First-principles data

Formula	System	Functional	Remark	Result
transition state for the gas-phase ligand-exchange reaction RhH(CO)4 + SiH2Cl2 → RhCl(CO)4 + SiH3Cl	singlet pathway	ωB97X-D3(BJ)	-	Rh-H distance (breaking bond) 2.34 Å; Rh-H Mayer bond order (breaking bond) 0.12; Si-Cl distance (breaking bond) 2.52 Å; Si-Cl Mayer bond order (breaking bond) 0.48; Rh-Cl distance (forming bond) 3.10 Å; Rh-Cl Mayer bond order (forming bond) 0.21
the gas-phase ligand exchange Rh(CH2CHCH2)3 + SiH2Cl2 → RhH(CH2CHCH2)2 + SiHCl2CH2CHCH2	-	ωB97X-D3(BJ)	-	Rh-H distance (new bond in the first product) 1.52 Å; Rh-H Mayer bond order (new bond in the first product) 0.86; Hirshfeld charge on the Rh in the first product 0.29 e; Si-C distance (new bond in the second product) 1.86 Å; Si-C Mayer bond order (new bond in the second product) 1.08; Hirshfeld charge on the Si in the second product 0.36 e
an intermediate of the gas-phase oxidative addition RhCl3 + SiH4 → RhH(SiH3)Cl3	singlet, with both the old and the new bonds	ωB97X-D3(BJ)	-	Rh-H distance (additional bond between the two reactants) 1.83 Å; Rh-H Mayer bond order (additional bond between the two reactants) 0.28; total Hirshfeld charge on the first reactant's atoms -0.22 e
gaseous RhH(PF3)2⁻	doublet, anion of: hydridobis(trifluorophosphine)rhodium	ωB97X-D3(BJ)	-	Rh-H distance 1.620 Å; Rh-P distance (center to ligand) 2.121 Å; smallest H-Rh-P angle 92 degrees; largest H-Rh-P angle 93 degrees; P-Rh-P angle 128 degrees
gaseous RhH(CO)	name: carbonylhydridorhodium	ωB97X-D3(BJ)	-	Rh-H distance 1.518 Å; Rh-C distance 1.780 Å; C-Rh-H angle 81 degrees
gaseous RhH(PF3)4	-	PBE0-D3(BJ)	-	Rh-H distance (centre to ligand) 1.593 Å; shortest Rh-P distance (centre to ligand) 2.211 Å; longest Rh-P distance (centre to ligand) 2.226 Å; intrinsic atomic orbital charge on the central Rh 0.00 e; Bader charge on the central Rh -0.19 e
gas-phase ligand exchange Rh(MeCp)(chd) + AlH3 → RhH(chd) + AlH2(MeCp)	chd: 1,3-cyclohexadiene	ωB97X-D3(BJ)	-	Rh-H distance (new bond in the first product) 1.60 Å; Rh-H Mayer bond order (new bond in the first product) 0.90; Hirshfeld charge on the Rh in the first product 0.22 e; Al-C distance (new bond in the second product) 2.22 Å; Al-C Mayer bond order (new bond in the second product) 1.86; Hirshfeld charge on the Al in the second product 0.39 e
gaseous RhHCl2	name: dichlorohydridorhodium	ωB97X-D3(BJ)	a ground state's spin is unsure	Rh-H distance 1.510 Å; Rh-Cl distance (center to ligand) 2.195 Å; Cl-Rh-Cl angle 177 degrees; smallest Cl-Rh-H angle 87 degrees; largest Cl-Rh-H angle 97 degrees